{"formula": "cluster of 3 In atoms on α-cristobalite SiO2(101) terminated by 2.4 OSi(CH3)3 and 2.4 OH groups per square nanometer", "case": "lowest heaped or upright form", "xc": "r2SCAN+rVV10", "remark": "may include a change of the surface itself; an atom lies within the surface", "smallest In-In separation within the cluster [angstrom]": 2.90, "d_min to surface O [angstrom]": 2.79, "net atomic charge summed over the cluster, Bader method [e]": 0.22, "Hirshfeld-partitioned net spin moment on the supported cluster [μB]": 2.5, "E_adh (vs. isolated cluster at its as-adsorbed geometry, positive if bound) [eV]": 0.64}
{"formula": "one C atom on free-standing graphene with a divacancy rebuilt as three pentagons and three heptagons", "case": "where it lands", "xc": "HSE06-D3(BJ) on r2SCAN+rVV10 geometries", "remark": "bonds of the sheet break open; the spin state depends on the k-mesh", "net spin magnetic moment μs [μB]": 1}
{"formula": "splitting of surface-bound SiH3CH3 into surface-bound SiH2CH3 and H on the Co/Si-terminated (100) face of CoSi already carrying 8.5 adsorbed chlorine atoms per square nanometer", "case": "1.17 nm² cell", "xc": "rev-vdW-DF2", "remark": "the surface itself rearranges", "Si–H distance in the transition state, breaking bond [angstrom]": 2.35, "absolute value of the transition-state imaginary frequency, frozen slab [1/cm]": 509, "q_ads(TS), net Bader charge [e]": 0.05, "zero-point vibrational energy correction to the forward reaction barrier [eV]": -0.03}
{"formula": "a-InGaZnO (In:Ga:Zn = 1:1:4)", "case": "O atom (bonded to 1 In and 3 Zn; 2.67 Å from the defect) (the lower in coupling of 2 such) at an O vacancy with one H 4.2 Å away (charge -1; as H on metal; the missing O was bonded to 4 Zn; the metals nearest to the vacant site are Zn at 1.5 Å, Zn at 1.7 Å, In at 2.1 Å, Zn at 2.7 Å and Zn at 3.3 Å)", "xc": "HSE06 on r2SCAN geometries", "remark": "such values missed their lab check; a learned potential made the glass; it may ionize in a larger cell; metals trap two of the electrons, and in HSE06 such forms are almost never as stable as charge +1", "electric quadrupole coupling constant C_Q of the O-17 nucleus [MHz]": 1.68}
{"formula": "short-circuit capacitor model of (001) HfO2 in the monoclinic P21/c structure, contacted on both sides by RuO2(100) with O termination", "case": "8 cation planes thick, clamped to the polar phase's lattice, twofold axis a along the polar phase's long axis, rutile RuO2 strained to fit the film, single domain", "xc": "LDA on r2SCAN+rVV10 geometries", "remark": "not checked against measurements; an electrode reconstructed; an interface reacted", "magnitude of the out-of-plane electric field in the film [MV/cm]": 0.0}
{"formula": "V_O near the interfaces of a ZrO2/SiO2 bilayer on Si(001)", "case": "4.7 Å into the amorphous ZrO2 from interface 3, the second interface of SiO2 with ZrO2, at a site bonded to 3 Zr", "xc": "HSE06 hybrid DFT", "remark": "one site in one model; a metastable level; this method missed its lab check", "E(+1/0) − EV, with EV of Si [eV]": 0.52, "depth of the (+1/0) transition level below the Si conduction band edge [eV]": 0.61, "ε(+1/0) − E_VBM, a-ZrO2 [eV]": 3.74, "depth of the (+1/0) defect level below the conduction band edge of amorphous ZrO2 [eV]": 1.33, "ε(+1/0) − E_VBM, a-SiO2 [eV]": 4.37, "depth of the (+1/0) defect level below the conduction band edge of amorphous SiO2 [eV]": 3.11}
{"formula": "a single Pd adatom at a B step (with a triangular microfacet) of Al(111)", "xc": "transition-state theory on PBEsol with r2SCAN+rVV10's prefactor", "remark": "the same calculation in r2SCAN+rVV10 missed its lab check on barriers; the adatom is metastable, as it's lower once it enters or rearranges the surface", "hopping rate per path along the step edge, at its foot, at 25 °C [s⁻¹]": 210, "hopping rate per path along the step edge, at its foot, at 100 °C [s⁻¹]": 22000, "hopping rate per path along the step edge, at its foot, at 250 °C [s⁻¹]": 4.4e+06, "hopping rate per path along the step edge, at its foot, at 400 °C [s⁻¹]": 8.3e+07}
{"formula": "fluorinated wurtzite ZnO(10-10), with 11.9 F per nm²", "case": "C atom (bonded to H, O and 2 C) of intact adsorbed iPrOH, coverage 0.75 per nm²", "xc": "PBEsol ΔSCF on r2SCAN+rVV10 geometries", "remark": "its lab check passed, but had no case like this; the surface is metastable, as it has a lower form; a bond of the surface opens", "EB(C 1s) (adsorbate-free surface E_vac = 0, calibrated to one experimental line) [eV]": 293.12}
{"formula": "amorphous HfO2 on amorphous Al2O3", "case": "O atom (bonded to 4 Hf at 2.06 to 2.51 Å; 2.6 Å from the defect's centre; 4.3 Å into the amorphous HfO2 from the interface) at an O vacancy (charge -2; spin moment 2 μB; 5.1 Å into the amorphous HfO2 from the interface) in a stack", "xc": "PBEsol ΔSCF on HSE06 geometries", "remark": "atoms' shifts narrowly missed their lab check; one small model of the interface; the mean of any spin-split line; includes a wider rearrangement of the stack", "O 1s binding energy shift relative to the average inside the defect-free amorphous HfO2 [eV]": -0.33}
{"formula": "La3Rh4Ge4", "sg": "Immm", "case": "r2SCAN structure, axes a < b < c", "xc": "LAK", "ballistic-limit conductance per cross-sectional area, current crossing the (001) plane [×10¹⁵ S/m²]": 0.179, "ballistic-limit conductance per cross-sectional area, current crossing the (100) plane [×10¹⁵ S/m²]": 0.378, "ballistic-limit conductance per cross-sectional area, current crossing the (010) plane [×10¹⁵ S/m²]": 0.352, "ballistic-limit conductance per cross-sectional area, current crossing the (110) plane [×10¹⁵ S/m²]": 0.361, "ballistic-limit conductance per cross-sectional area, current crossing the (101) plane [×10¹⁵ S/m²]": 0.377, "ballistic-limit conductance per cross-sectional area, current crossing the (011) plane [×10¹⁵ S/m²]": 0.349}
{"formula": "4H-SiC", "sg": "P63mc", "case": "interstitial Au, 4H polytype, charge 0, spin 1/2, about C1 symmetry, nucleus: Si with 2 C at 1.79 to 1.83 Å, 1 Au at 2.15 Å and 2 Si at 2.45 to 2.49 Å, with the most spin", "xc": "HSE06 hybrid DFT", "remark": "this charge is never the stable one; the isotropic part lacks core polarization", "smallest-magnitude principal value of the ²⁹Si hyperfine tensor [MHz]": -375, "intermediate-magnitude principal value of the ²⁹Si hyperfine tensor [MHz]": -376, "silicon-29 hyperfine interaction along the principal axis of strongest coupling [MHz]": -525}
{"formula": "a single In adatom at an A step (with a square microfacet) of Pd(111)", "xc": "transition-state theory on RPBE with PBEsol's prefactor", "remark": "the same calculation in r2SCAN+rVV10 missed its lab check on barriers; the slab's magnetism may be an artefact", "jump rate per path over the step edge to the lower terrace at 25 °C [s⁻¹]": 2.4e+07, "jump rate per path over the step edge to the lower terrace at 100 °C [s⁻¹]": 2.2e+08, "jump rate per path over the step edge to the lower terrace at 250 °C [s⁻¹]": 2.7e+09, "jump rate per path over the step edge to the lower terrace at 400 °C [s⁻¹]": 1.1e+10}
{"formula": "bulk SnF4", "sg": "I4/mmm", "case": "etch reaction SnF4(s) + 2 N2H4(g) → SnF4(N2H4)2(g)", "xc": "RPBE//r2SCAN+rVV10", "remark": "only r2SCAN+rVV10 has a lab check's verdict", "total reaction energy per atom removed [eV]": -1.43}
{"formula": "zincblende ZnTe", "case": "V_Te–V_Te pair, in its lowest form at each charge", "xc": "HSE06 hybrid DFT", "remark": "the pair may not be bound; not checked against measurements", "minimum principal component of the elastic dipole tensor, charge state +4, Fermi level at the valence band maximum (positive for expansion) [eV]": 20.6, "intermediate principal double-force moment of the defect (elastic dipole, positive = expansive), charge +4, Fermi level at the top of the valence band [eV]": 21.7, "maximum principal elastic dipole, charge +4, EF − E_VBM = 0 (positive for expansion) [eV]": 21.8}
{"formula": "the reaction CH2C(CH2)NH2* → CH2C(CH2)NH* + H* on Al-terminated NiAl(100)", "xc": "r2SCAN+rVV10//rev-vdW-DF2", "remark": "not checked against measurements", "energy of reaction with all species adsorbed separately [eV]": -1.19}
{"formula": "W", "sg": "Im-3m", "case": "ordered alloy with Ag on 1 of 16 W sites, neutral W15Ag cell of symmetry Pm-3m", "xc": "r2SCAN meta-GGA", "remark": "good to about 1 Å³", "solute-induced change in volume ΔV per atom of silver, referenced to the pure matrix [Å^3]": 1.2}